Calculated properties

PBE gives Mg_Sc in Sc2Ti2O7 (C2/m, no. 12) (16.7% Mg-doped) a total spin magnetic moment of the cell of 0.999 μB and a largest single-site spin moment (m_max) of 0.147 μB.

PBEsol gives N_O in α-quartz germanium dioxide (5.56% N-doped) a total spin magnetic moment of the cell of 1 μB.